Simulation summary

r²SCAN+rVV10 gives a free-standing (011) slab of polar orthorhombic (Pca21) HfO₂ with 8 cation layers (polar c direction, ε∥ = +3% (biaxial), each 39 Å² cell carrying 1 extra OH⁻ on its positive surface and 1 extra H⁺ on its negative surface) (remark: not checked against measurements) an average bond length in cation layer 1 from the positive polar surface of 2.084 Å, an average bond length in cation layer 2 from the positive polar surface of 2.151 Å, an average bond length in cation layer 3 from the positive polar surface of 2.148 Å, an average bond length in cation layer 4 from the positive polar surface of 2.143 Å, an average bond length in cation layer 5 from the positive polar surface of 2.139 Å and an average bond length in cation layer 6 from the positive polar surface of 2.138 Å.
r²SCAN+rVV10 gives an M-phase (P21/c) ZrO₂ (1̄11) film with 5 layers of metal ions and vacuum on both sides (with 6 adsorbed H₂O per face in a 44 Å² surface unit cell) (remark: not checked against measurements) an average bond length d_avg in cation layer 1 from the surface (mean of both sides of the slab) of 2.152 Å, an average bond length d_avg in cation layer 2 from the surface (mean of both sides of the slab) of 2.142 Å and an average bond length d_avg in cation layer 3 from the surface (mean of both sides of the slab) of 2.141 Å.
r²SCAN+rVV10 gives a free-standing (100)-oriented anatase TiO₂ film (I41/amd, 8 cation layers thick) (2×1 cell, with 2 × (O replaced by 2 F) on each face per 72 Å² cell) (remark: not checked against measurements) an average bond length d_avg in cation layer 1 from the surface (mean of both sides of the slab) of 1.894 Å, an average bond length d_avg in cation layer 2 from the surface (mean of both sides of the slab) of 1.944 Å, an average bond length d_avg in cation layer 3 from the surface (mean of both sides of the slab) of 1.941 Å and an average bond length d_avg in cation layer 4 from the surface (mean of both sides of the slab) of 1.946 Å.
r²SCAN+rVV10 predicts that a free-standing (100) film of 8 cation layers cut from tetragonal (P42/nmc) Hf0.5Zr0.5O2 (indexed on a 3.6 × 3.6 × 5.2 Å cell, Hf and Zr in alternate planes, with 3 H2O taken up on each face per 37 Å² cell) (remark: not checked against measurements; it may have no barrier to the lower form; only metastable) has an average bond length d_avg in cation layer 1 from the surface (mean of both sides of the slab) of 2.114 Å, an average bond length d_avg in cation layer 2 from the surface (mean of both sides of the slab) of 2.163 Å, an average bond length d_avg in cation layer 3 from the surface (mean of both sides of the slab) of 2.147 Å and an average bond length d_avg in cation layer 4 from the surface (mean of both sides of the slab) of 2.154 Å.
r²SCAN+rVV10 gives a wurtzite ZnO (112̄0) slab model (space group P63mc, 10 cation layers, no substrate) (1 × (2 N replacing 3 O) per surface in a 29 Å² cell) (remark: not checked against measurements) an average bond length d_avg in cation layer 1 from the surface (mean of both sides of the slab) of 1.796 Å, an average bond length d_avg in cation layer 2 from the surface (mean of both sides of the slab) of 1.933 Å, an average bond length d_avg in cation layer 3 from the surface (mean of both sides of the slab) of 1.985 Å, an average bond length d_avg in cation layer 4 from the surface (mean of both sides of the slab) of 1.971 Å and an average bond length d_avg in cation layer 5 from the surface (mean of both sides of the slab) of 1.969 Å.